First-principles data

transition-state theory on HSE06-D3(BJ)//r2SCAN+rVV10 (no better than guessing on published processes) predicts that the initial uptake of MoO2Cl2 after the inhibitor 3-hexyne (100 Pa; a full layer wherever it stays) on amorphous MoO3 with 4.1 OH per nm² (a model of molybdenum's native oxide) versus amorphous HfO2 with 6.7 OH per nm² (precursor at 10 Pa) (remark: r2SCAN+rVV10 missed its lab check on sticking probabilities; first steps on ideal surfaces, not a film's selectivity; one patch of a glass that a learned potential made; the limits are for a further step that takes 1 s or no time; this approach missed its lab check on selectivity; uptake on oxidised Mo is rough) has a lower limit of log10 of the uptake rate on oxidised Mo over that on HfO2 (250 °C) of -7.9, a lower limit of log10 of the uptake rate on oxidised Mo over that on HfO2 (550 °C) of -6.5, a upper limit of log10 of the uptake rate on oxidised Mo over that on HfO2 (250 °C) of -2.8 and a upper limit of log10 of the uptake rate on oxidised Mo over that on HfO2 (550 °C) of -3.3.